Relaxed structures from a DFT study of these cases:
- solid Fe(C11H19Si)2 (C11H19Si has SMILES CC(C)(C)[Si](C)(C)[c-]1cccc1); molecular crystal
- gaseous Fe(C11H19Si)2 (C11H19Si has SMILES CC(C)(C)[Si](C)(C)[c-]1cccc1)

They can include metastable forms, forms that only their symmetry keeps from distorting, and reference structures, such as a clean host or a free molecule. Many lattices were held, and may come from another functional.

The crystal (Fe(C11H19Si)2), relaxed in rev-vdW-DF2 with the lattice free:
{"group": "Pbcn", "cell": {"a": 7.038, "b": 12.06, "c": 26.307}, "sites": [["C", "8d", 0.0775, 0.256, 0.6334], ["C", "8d", 0.1047, 0.2998, 0.4049], ["C", "8d", 0.1386, 0.0651, 0.8169], ["C", "8d", 0.1493, 0.0144, 0.5982], ["C", "8d", 0.1616, 0.1791, 0.9762], ["C", "8d", 0.1652, 0.0481, 0.3003], ["C", "8d", 0.1866, 0.4889, 0.4374], ["C", "8d", 0.2116, 0.1343, 0.7765], ["C", "8d", 0.2192, 0.4347, 0.2363], ["C", "8d", 0.2349, 0.1276, 0.9265], ["C", "8d", 0.248, 0.4522, 0.7509], ["Fe", "4c", 0, 0.0351, 0.75], ["H", "8d", 0.0149, 0.2948, 0.0678], ["H", "8d", 0.023, 0.3143, 0.8487], ["H", "8d", 0.0432, 0.1311, 0.9927], ["H", "8d", 0.0485, 0.3337, 0.369], ["H", "8d", 0.0639, 0.4838, 0.4636], ["H", "8d", 0.0894, 0.0696, 0.0943], ["H", "8d", 0.1122, 0.2651, 0.9706], ["H", "8d", 0.1197, 0.1218, 0.321], ["H", "8d", 0.1266, 0.2937, 0.5976], ["H", "8d", 0.1368, 0.4697, 0.9025], ["H", "8d", 0.1538, 0.2144, 0.3976], ["H", "8d", 0.1559, 0.4066, 0.2009], ["H", "8d", 0.2021, 0.2488, 0.6586], ["H", "8d", 0.2043, 0.0394, 0.5606], ["H", "8d", 0.2059, 0.0428, 0.4554], ["H", "8d", 0.21, 0.2246, 0.7762], ["H", "8d", 0.2132, 0.3801, 0.7278], ["H", "8d", 0.2237, 0.3186, 0.5051], ["H", "8d", 0.2286, 0.4914, 0.1242], ["Si", "8d", 0.0331, 0.1158, 0.8778]]}

A free molecule (22 C, 1 Fe, 38 H and 2 Si atoms), relaxed in rev-vdW-DF2:
63
pbc="F F F"
H -3.249 2.524 4.999
H -2.772 1.138 3.986
H -4.093 2.217 3.465
H -0.901 3.377 5.054
H 0.012 3.688 3.56
H -0.348 2.011 4.052
H -2.76 4.893 4.267
H -3.569 4.625 2.706
H -1.891 5.227 2.752
H 1.871 -3.653 -5.007
H 0.599 -2.919 -3.999
H 1.393 -4.43 -3.48
H 3.169 -1.519 -5.04
H 3.643 -0.693 -3.538
H 1.932 -0.713 -4.043
H 3.852 -4.393 -2.705
H 4.772 -2.866 -2.735
H 4.285 -3.644 -4.258
H -3.327 2.13 -0.516
H -3.887 3.49 0.484
H -4.199 1.818 0.999
H -0.375 3.2 -0.453
H -0.903 4.598 0.512
H 0.413 3.556 1.098
H 1.431 -3.684 0.505
H 2.661 -4.495 -0.492
H 0.963 -4.468 -1.018
H 3.06 -1 0.469
H 4.334 -1.787 -0.492
H 3.575 -0.289 -1.075
H 1.188 -1.714 1.786
H -1.345 -2.674 1.674
H -2.874 -0.783 -1.699
H -1.434 1.512 -1.787
H 1.074 0.982 1.626
H -3.027 -0.566 1.468
H -1.14 -2.848 -1.492
H 1.185 0.869 -1.613
C -3.107 2.188 3.955
C -0.753 3.035 4.012
C -2.604 4.537 3.232
C 1.562 -3.454 -3.964
C 2.856 -1.312 -4
C 3.959 -3.427 -3.224
C -3.457 2.477 0.521
C -0.556 3.554 0.573
C 1.752 -3.873 -0.531
C 3.379 -1.241 -0.557
C -2.084 3.09 3.244
C 2.642 -2.633 -3.241
C 0.281 -1.117 1.718
C -1.056 -1.624 1.663
C -1.789 -0.707 -1.68
C -1.028 0.505 -1.722
C 0.216 0.311 1.637
C -1.943 -0.505 1.555
C -0.866 -1.797 -1.572
C 0.358 0.16 -1.634
C -1.168 0.715 1.538
C 0.482 -1.277 -1.542
Si -1.818 2.464 1.451
Si 2.068 -2.258 -1.45
Fe -0.643 -0.527 -0.004

A free molecule (22 C, 1 Fe, 38 H and 2 Si atoms), relaxed in rev-vdW-DF2:
63
pbc="F F F"
H -4.565 3.379 -1.527
H -3.029 3.153 -0.651
H -4.262 1.864 -0.645
H -3.34 3.926 -3.644
H -2.12 2.823 -4.323
H -1.773 3.725 -2.823
H -5.051 2.086 -3.646
H -4.759 0.549 -2.802
H -3.876 0.926 -4.304
H 2.906 -4.715 1.978
H 2.665 -3.446 0.75
H 1.26 -4.281 1.462
H 4.283 -3.167 3.388
H 3.663 -1.581 3.903
H 4.089 -1.86 2.193
H 0.631 -3.873 3.925
H 1.6 -2.758 4.923
H 2.288 -4.311 4.398
H -3.044 -0.292 -0.173
H -1.789 -1.37 -0.822
H -3.318 -1.155 -1.702
H -0.408 0.903 -4.16
H -0.25 -0.675 -3.358
H -1.701 -0.308 -4.32
H -1.31 -1.125 1.665
H -1.078 -2.384 2.898
H -0.71 -2.73 1.193
H 0.389 0.787 3.321
H 0.802 -0.415 4.565
H 2.093 0.453 3.702
H 2.14 3.711 -0.497
H 0.975 2.836 1.789
H 2.244 -0.244 -2.664
H 3.972 1.21 -1.165
H 0.79 2.652 -2.584
H -1.107 1.245 1.11
H 0.635 -1.625 -0.981
H 3.423 0.74 1.438
C -3.785 2.639 -1.268
C -2.558 3.189 -3.38
C -4.268 1.357 -3.368
C 2.258 -3.868 1.683
C 3.637 -2.321 3.086
C 1.644 -3.469 4.082
C -2.557 -0.633 -1.1
C -0.965 0.12 -3.621
C -0.657 -1.955 1.975
C 1.101 -0.011 3.584
C -3.168 2.049 -2.547
C 2.21 -2.821 2.808
C 1.26 3.074 -0.431
C 0.645 2.611 0.776
C 2.3 -0.239 -1.577
C 3.214 0.527 -0.786
C 0.541 2.51 -1.533
C -0.452 1.765 0.411
C 1.448 -0.964 -0.682
C 2.918 0.276 0.592
C -0.535 1.689 -1.029
C 1.818 -0.656 0.68
Si -1.801 0.791 -2.071
Si 1.104 -1.353 2.261
Fe 1.292 1.04 -0.351

A free molecule (22 C, 1 Fe, 38 H and 2 Si atoms), relaxed in rev-vdW-DF2:
63
pbc="F F F"
H -5.114 3.775 -1.184
H -4.24 2.591 -0.18
H -5.168 2.047 -1.603
H -3.04 5.132 -1.49
H -1.545 4.417 -2.137
H -2.1 3.992 -0.495
H -4.318 4.336 -3.516
H -4.34 2.618 -3.975
H -2.857 3.584 -4.195
H 3.891 -4.801 1.901
H 2.325 -4.197 1.303
H 2.716 -4.104 3.04
H 5.13 -3.378 0.265
H 4.88 -1.619 0.182
H 3.604 -2.73 -0.387
H 4.524 -2.464 3.868
H 5.406 -1.445 2.701
H 5.668 -3.204 2.725
H -2.672 -0.919 -2.796
H -3.563 0.217 -3.835
H -4.158 -0.15 -2.2
H -0.058 0.789 -3.176
H -0.93 1.959 -4.194
H -0.047 2.514 -2.754
H 0.911 -0.559 3.828
H 2.457 -1.145 4.483
H 1.234 -2.303 3.914
H 2.466 1.232 1.763
H 4.029 0.642 2.377
H 3.638 0.499 0.648
H 0.18 1.232 2.447
H -2.033 -0.307 2.741
H -1.774 -2.887 -0.509
H -0.396 -1.413 -2.32
H 0.22 2.173 -0.086
H -3.374 -0.296 0.392
H -0.388 -2.861 1.814
H 1.824 -0.457 -1.113
C -4.514 2.846 -1.217
C -2.436 4.206 -1.523
C -3.716 3.409 -3.527
C 3.135 -4.004 2.025
C 4.376 -2.579 0.386
C 4.9 -2.416 2.833
C -3.248 0.019 -2.798
C -0.674 1.701 -3.154
C 1.694 -1.323 3.709
C 3.216 0.432 1.664
C -3.272 3.051 -2.099
C 3.779 -2.625 1.802
C -0.576 1.048 1.687
C -1.747 0.239 1.844
C -0.819 -2.392 -0.339
C -0.094 -1.61 -1.294
C -0.561 1.547 0.346
C -2.454 0.248 0.598
C -0.082 -2.376 0.888
C 1.083 -1.109 -0.652
C -1.729 1.061 -0.352
C 1.111 -1.58 0.714
Si -2.224 1.445 -2.112
Si 2.445 -1.259 1.982
Fe -0.579 -0.486 0.34
